RPBE//rev-vdW-DF2 gives Ta(CH3O)(NH)* → Ta(NH)* + CH3O* on the N-terminated ε-TaN(10-11) surface (remark: this method puts whole depositions too far uphill) a reaction energy for separately adsorbed reactants and products of 0.69 eV.

r²SCAN+rVV10 gives a freestanding Ga2O3 membrane with (001) faces and 6 cation layers, taken from the β polymorph (C2/m) (indexed on a 12.2 × 3.0 × 5.8 Å cell, 2×1 cell, with 1 × (O added as a peroxide) on each face per 37 Å² cell) (remark: not checked against measurements) an effective CN in cation plane 1, numbered from the surface inward and averaged over both faces of 4.6, an effective CN in cation plane 2, numbered from the surface inward and averaged over both faces of 4.9 and an effective CN in cation plane 3, numbered from the surface inward and averaged over both faces of 4.9.

LDA on r²SCAN+rVV10 geometries predicts that a free-standing (101) slab of tetragonal (P42/nmc) HfO2 with 5 cation layers (symmetry-constrained bare slab at +3% biaxial strain, indexed to a 3.6 × 3.6 × 5.2 Å cell) (remark: not checked against measurements) has an E_bulk(parent crystal, same strain) − E_bulk(monoclinic P21/c, unstrained) of 181.3 meV per cation.

GGA-PBEsol predicts that cerium-doped ZrO2, antipolar orthorhombic phase (Pbca), dopant concentration 6.25% of cation sites (ε_xx = ε_yy = 0% referred to the polar phase's (111) plane, this phase's own lowest-energy orientation, one SQS realization, Zr30Ce2O64) (remark: not checked against measurements) has a shortest axis of the pseudocubic unit cell of 5.063 angstrom, an intermediate pseudocubic lattice constant of 5.095 angstrom and a longest cell edge in the pseudocubic setting of 5.265 angstrom.

RPBE on rescaled rev-vdW-DF2 geometries gives substitutional Ag at a lattice site 0.7 Å below the stepped Ir(211) surface (remark: the same calculation in rev-vdW-DF2 missed its lab check on pure metals) an E_sub (Ag replacing Ir, solid Ag and Ir as references) of 0.26 eV and an energy of the impurity at this site relative to the same kind of site 4.6 Å deep (negative means more stable here) of -1.38 eV.

transition-state theory on ωB97M-V//r²SCAN+rVV10 predicts that the reaction O-H* + MoO2Cl2 → O-MoO2Cl* + HCl at a full inhibitor layer of acetylacetone (enol) (bound by Hacac + OH* → C5H7O2* + H2O; 0.7 per nm²) on methyl-terminated amorphous SiO2 with residual OH (2.8 Si-CH3 and 1.4 OH per nm²), a model of SiOCH (supercell area 1.45 nm², p_gas = 10 Pa) (remark: not checked against measurements; one patch of a glass that a learned potential made; the slab may have a lower form; with estimated vibrations) has an Arrhenius activation energy E_a with the adsorbed state as initial state, T = 400 °C of 1.87 eV, a base-10 logarithm of the unimolecular rate constant from the adsorbed state in s⁻¹ at 400 °C of -1.7, a log10 of the back-reaction rate constant in s⁻¹ at 400 °C of 4.7 and a log10 of the reactive sticking probability at 400 °C of -15.4.

HSE predicts that W_Ta in B-ditantalum pentoxide (using elemental reference phases for the atomic chemical potentials) (remark: a hybrid suits this metal reservoir poorly; not checked against measurements) has a defect formation energy at mid-gap of 2.38 eV, a stable charge state q at midgap E_F of 1 e, an E_f(q = +1, E_F = E_VBM) of 0.00 eV, an E_f(q = 0, E_F = E_VBM) of 3.68 eV, an E_f(q = -1, E_F = E_VBM) of 7.84 eV and an E_f(q = -2, E_F = E_VBM) of 12.23 eV.

rev-vdW-DF2 gives one Rh-for-Si substitution 0.5 Å deep in tetragonal MoSi2(112) with Si termination (remark: metastable, as a structure with a displaced host atom lies lower) a perpendicular height of rhodium measured from the outermost atoms of the clean surface of -0.12 angstrom, a distance of Rh from the ideal lattice position of 0.36 angstrom, a shortest Rh–Si distance of 2.34 angstrom, a shortest Rh–Mo distance of 2.76 angstrom, a q_Bader(Rh) of -0.79 e and a maximum atomic displacement d_max in the host of 0.54 angstrom.

r²SCAN ΔSCF on r²SCAN+rVV10 geometries predicts that a C atom (in C2H5S; bonded to 2 H, C and S) of the adsorbed product of the step EtSH → SEt* + H* (EtSH dissociates at a bond to H) on bare Ru(0001) (coverage 0.99 per nm²) (remark: its lab check passed, but had no case like this; the product may have lower forms) has a C 1s binding energy (referenced to the Fermi level, calibrated to one measured line) of 284.93 eV.

r²SCAN predicts that complex of one oxygen vacancy and 2 fluorine atoms near the a-Al2O3/a-In3GaZn2O8 interface (2.6 Å from interface 1 on the amorphous In3GaZn2O8 side) (remark: one site in one model; the defect moves or rebonds away from this site; a lower structure may be missing; not checked against measurements) has a binding energy of 2 F relative to free atoms (positive = bound), with the Fermi level at the valence band maximum of amorphous In3GaZn2O8 of 7.25 eV, a binding energy of 2 F relative to free atoms (positive = bound), with the Fermi level at midgap of amorphous In3GaZn2O8 of 8.43 eV and a total binding energy with respect to 2 isolated F atoms (positive = stable), Fermi level at the a-In3GaZn2O8 conduction band edge of 9.61 eV.

PBEsol ΔSCF on r²SCAN+rVV10 geometries predicts that a surface Co atom (bonded to 7 Si, and to Al of the adsorbate; 0.6 Å below the adsorbate-free surface's top heavy atom) beside reacted AlMe2(OiPr) (split into C4H10AlO (on Co and Si) and CH3 (on Si)) on bare CoSi2(111), ending in a Si-Co-Si trilayer (coverage 0.91 per nm²) (remark: its lab check passed, but had no case like this; other products may be lower) has a Co 2p3/2 CLS relative to the substrate component of -0.02 eV.

GGA-PBEsol gives a (001) superlattice of anatase TiO2 and HfO2 (3 and 1 cation planes in turn, stress-free, space group C2, the ideal anatase cell's axes a ≤ b) (remark: the same calculation in r2SCAN+rVV10 missed its lab check; functionals disagree on whether it's polar; the cell is polar, so this may be a frozen ferroelectric's response) a soft-mode frequency ω_s in the a direction of 221 cm^-1, a soft TO mode frequency for E ∥ b of 221 cm^-1, a soft-mode frequency along the c axis of 106 cm^-1, a relative weight of the soft mode in the phonon part of the permittivity (E ∥ a) of 0.25, a soft-mode fraction of the ionic dielectric constant along b of 0.25 and a fraction of the c-axis ionic permittivity due to the soft mode of 0.10.

scalar-relativistic Hartree-Fock predicts that an isolated system of one neutral aluminum atom and one neutral gold atom (lowest potential curve found, separated-atom asymptote set to zero) (remark: not checked against measurements) has a pair potential V(r) at r = 0.25 Å of 9639.2 eV, a pair potential V(r) at r = 0.3 Å of 6177.6 eV, a pair potential V(r) at r = 0.35 Å of 4162.0 eV, a pair potential V(r) at r = 0.4 Å of 2906.7 eV, a pair potential V(r) at r = 0.45 Å of 2074.0 eV and a pair potential V(r) at r = 0.5 Å of 1504.8 eV.

optB88-vdW//r²SCAN+rVV10 predicts that the reaction [C4H12NSi]* + Ru(tmm)(CO)3 → [C4H12NSi]Ru(tmm)(CO)2* + CO (Ru(tmm)(CO)3 = tricarbonyl(trimethylenemethane)ruthenium) at a full inhibitor layer of bis(dimethylamino)dimethylsilane (bound by SiMe2(NMe2)2 + H* → SiC4H12N* + C2H7N; 2.0 per nm²) on β-Si3N4(0001) slab carrying 6.0 OH and 6.0 NH surface groups per nm² (lateral cell area: 1.50 nm²) (remark: not checked against measurements; an unconfirmed saddle; the slab has a lower form) has a saddle-point energy relative to the isolated reactants of 1.26 eV and an activation barrier relative to the adsorbed state of 1.83 eV.

harmonic transition-state theory on optB88-vdW//rev-vdW-DF2 gives the reaction Al(N(CH3)2)(Cp)* → Al(N(CH3)2)* + (Cp)* on Al-terminated Al3Ti(110) (remark: the same calculation in rev-vdW-DF2 missed its lab check on barriers; the saddle has no imaginary mode on a rigid slab) a base-10 logarithm of the forward reaction rate constant in s⁻¹ at 200 °C of 3.6, a base-10 logarithm of the forward reaction rate constant in s⁻¹ at 300 °C of 5.3, a base-10 logarithm of the forward reaction rate constant in s⁻¹ at 400 °C of 6.5 and a log10(k_rev/s⁻¹) at 300 °C, per site at unit coverages of 11.7.

RPBE//rev-vdW-DF2 gives the reaction Ta(CH3)3Cl2* + Al* → Ta(CH3)3Cl* + AlCl* on Al-terminated Al3Ta(110) (remark: an adsorbed state has a lower form, perhaps behind a barrier; the path may rise further; only an estimate, as no saddle converged) an E_a relative to separately adsorbed reactants of 0.44 eV.